Calculated properties

disordered RuO2 on Ru(0001) with 3.8 OH nm⁻², a model of ruthenium's native oxide, versus a-SiO2 with 4.1 OH nm⁻², initial uptake of tricarbonyl(1,3-cyclohexadiene)ruthenium with no inhibitor, p_precursor = 10 Pa / transition-state theory on rev-vdW-DF2//r²SCAN+rVV10 (no better than guessing on published processes) (remark: this method missed its lab check on sticking probabilities; first steps on ideal surfaces, not a film's selectivity; one patch of a glass that a learned potential made; the limits are for a further step that takes 1 s or no time; the slab has a lower form; this approach missed its lab check on selectivity; uptake on SiO2 may be too low) / lower-bound log₁₀ uptake-rate ratio, oxidised Ru/SiO2, at 150 °C -2.2 / lower-bound log₁₀ uptake-rate ratio, oxidised Ru/SiO2, at 250 °C -2.4 / lower-bound log₁₀ uptake-rate ratio, oxidised Ru/SiO2, at 350 °C -2.0 / upper bound on log10(rox-Ru/r_SiO2) at 150 °C 12.7 / upper bound on log10(rox-Ru/r_SiO2) at 250 °C 12.0 / upper bound on log10(rox-Ru/r_SiO2) at 350 °C 9.8